cubic Y2O3 in Ia-3, Al migration by the vacancy mechanism, path: the lowest for long-range travel, on Y's site, paired with a vacancy of Y, charge -3 by DFT (r2SCAN) (remark: not checked against measurements) → activation barrier for hopping 2.24 eV
attack of aqueous HF on Si(SiH₃)F₂–H (molecular model of Si) with Si–H bond rupture, 3 additional explicit water molecules, 1 M etchant, associative mechanism by ωB97M-V/C-PCM//B3LYP-D4 (remark: this method missed its lab check) → maximum Gibbs energy rise from the reactants or any minimum to a later transition state at 25 °C 57.8 kJ mol⁻¹, log10 of the Eyring rate constant per bond (s⁻¹) at 25 °C and 1 M etchant 2.7